According to RPBE, nickel tin lead sulfide (Ni3SnPbS2) in R-3m, No. 166 has an energy of mixing from Ni3Pb2S2 and Ni3Sn2S2 in the R-3m structure of 2.164 meV/atom.